Computed values

AlPS4 [P-42c] by r2SCAN+rVV10 → bulk modulus B 20 GPa
scandium ruthenium rhodium germanide Sc3RuRh2Ge3 [Amm2] by DFT (r2SCAN) → CIELAB lightness L* 72, a* 3, b* value -4, metric chroma C*_ab 5